r²SCAN+rVV10 with HSE06 band edges predicts that the H interstitial in K3Al2As3 (P21/m) has a transition level (+/-) above Ev of 1.01 eV and a transition level (+/-) below Ec of 1.08 eV.

r²SCAN+rVV10 with HSE06 band edges gives a native Bi interstitial in BiSbTe3 (P2/m) (remark: further charges may be stable) a transition level (3+/+) above Ev of 0.51 eV and a transition level (3+/+) below Ec of 0.12 eV.

HSE06 predicts that S on the Cd site in HgCd2S3 (Cmc21) (remark: further charges may be stable) has a double donor level (2+/+) above Ev of 0.53 eV, a double donor level (2+/+) below Ec of 1.08 eV, a donor level (+/0) above Ev of 0.75 eV and a donor level (+/0) below Ec of 0.86 eV.

HSE06 gives interstitial H in Y2Mo3O12 (P-421m) (remark: further charges may be stable) a donor level (+/0) above Ev of 4.17 eV and a donor level (+/0) below Ec of 0.86 eV.

HSE06 gives a vacancy on the S sublattice in HgCdS2 (Pmn21) (position 2a, x/a = 0, y/b = 0.08, z/c = 0.62) (remark: further charges may be stable) a transition level (2+/0) above Ev of 0.95 eV and a transition level (2+/0) below Ec of 0.29 eV.

r²SCAN gives S on O's site in beta-Ga2O3 (C2/m) a transition level (2+/0) above Ev of 0.64 eV.

r²SCAN+rVV10 with HSE06 band edges predicts that La on Ca's site in CaGa2Se4 (I422) (remark: further charges may be stable) has a transition level (+/-) above Ev of 2.47 eV and a transition level (+/-) below Ec of 0.15 eV.

HSE06 gives Y on Zr's site next to Y on Zr's site in monoclinic ZrO2 (P21/c) (remark: the host may rearrange around Y_Zr–Y_Zr(+1)) a donor level (+/0) above Ev of 0.40 eV and a donor level (+/0) below Ec of 4.81 eV.

r²SCAN gives the W–Y complex (W_Hf–Y_Zr) in hafnium zirconate (Pc) (atomically ordered alloy) (remark: some electrons of W_Hf–Y_Zr(-4) may be the host's own; some electrons of W_Hf–Y_Zr(-5) may be the host's own) a transition level (4-/5-) above Ev of 4.59 eV.

r²SCAN+rVV10 with HSE06 band edges predicts that Al on the Si site in Mg2SnSiAs4 (I-4) has an acceptor level (0/-) above Ev of 0.07 eV and an acceptor level (0/-) below Ec of 1.82 eV.

r²SCAN with HSE06 band edges gives S on the O site in Ge(SeO3)2 (Pa-3) (remark: further charges may be stable) a double donor level (2+/+) above Ev of 1.30 eV, a double donor level (2+/+) below Ec of 3.79 eV, a donor level (+/0) above Ev of 1.33 eV, a donor level (+/0) below Ec of 3.76 eV, an acceptor level (0/-) above Ev of 4.66 eV and an acceptor level (0/-) below Ec of 0.44 eV.

r²SCAN+rVV10 with HSE06 band edges predicts that Ba vacancy in Ba4In2Te2Se5 (P4/mbm) (site 4g at 0.15 0.66 0) (remark: further charges may be stable) has a double acceptor level (-/2-) above Ev of 0.95 eV and a double acceptor level (-/2-) below Ec of 1.72 eV.

HSE06 predicts that Y on Sr's site in SrLa2S2F4 (I4/mmm) (remark: further charges may be stable) has a donor level (+/0) above Ev of 2.70 eV and a donor level (+/0) below Ec of 0.04 eV.

r²SCAN+rVV10 with HSE06 band edges predicts that Eu on the Zn site in Zn4Te3Se (P-43m) has a donor level (+/0) above Ev of 0.21 eV and a donor level (+/0) below Ec of 1.87 eV.

DD-RSH-CAM gives Au on the Si site in β-trisilicon tetranitride a triple acceptor level (2-/3-) above Ev of 4.13 eV and a triple acceptor level (2-/3-) below Ec of 2.79 eV.

r²SCAN+rVV10 with HSE06 band edges gives Pr on the Ca site in BaCaZnP2 (Cmc21) (remark: 4f levels left out) a donor level (+/0) above Ev of 1.18 eV and a donor level (+/0) below Ec of 0.02 eV.